When a surface Ge atom (bonded to H and 3 Ge; 0.4 Å below the adsorbate-free surface's top heavy atom) beside reacted trisilylamine (split into H8NSi3 (on Ge) and H (on Ge)) on unpassivated germanium (100) in the p(2×2) tilted-dimer structure (areal coverage of 0.78 per square nanometer) is calculated with r2SCAN on r2SCAN+rVV10 geometries (remark: other products may be lower), the initial-state Bader charge of Ge (no core hole) is 0.29 e and the Bader charge of Ge with the core hole (hole charge included) is -0.01 e.
We ran transition-state theory on ωB97M-V//r2SCAN+rVV10 on the reaction N-H* + Si2Cl6 → N-Si(SiCl3)Cl2* + HCl (first ligand exchange; SiCl3 = trichlorosilyl) on SiO2(101) (α-cristobalite, 4.9 NH2/nm²) (cell cross-section 1.63 nm² parallel to the surface) (remark: r2SCAN+rVV10 missed its lab check on barriers; a higher saddle may lie on the way; the products lie above the transition state; the surface is metastable, as it has a lower form) and found that its log10[k(400 °C)/s⁻¹], starting from the adsorbed state is 9.7.
When interstitial Ni in wurtzite InN (space group P63mc) (with the pure elements as reservoirs) is calculated with r2SCAN with HSE06 band edges (remark: an unsure finite-size correction; a lower state may be missing; not checked against measurements), the ΔHf (EF = E_VBM + Eg/2) is 1.04 eV and the favoured charge state with the Fermi energy at the middle of the band gap is 2 e.
We ran a collision-limit estimate on ωB97M-V//PBE0-D3(BJ) on the gas-phase reaction Zr(NMe2)3(OiPr) → Zr(NMe2)3 + OiPr (remark: not checked against measurements) and found that its common logarithm of an upper bound on the high-pressure-limit rate constant in s⁻¹ at 200 °C is -35.4, its common logarithm of an upper bound on the high-pressure-limit rate constant in s⁻¹ at 300 °C is -25.9 and its common logarithm of an upper bound on the high-pressure-limit rate constant in s⁻¹ at 400 °C is -19.1.